DFT results

Calculations on a sheet of Ga6Te2SeS3 with MACE-MPA-0 (machine-learned potential) (remark: doubtful: the cell and its end members may not have kept one structure) yield an energy of mixing from Ga2SeS and Ga2TeS as such sheets of -3.215 meV/atom.
Calculations on a two-dimensional crystal of Ga4TeSeS2 with SevenNet-l3i5 (machine-learned potential) (remark: doubtful: the cell and its end members may not have kept one structure) yield an energy of mixing from Ga2SeS and Ga2TeS as such sheets of -2.632 meV/atom.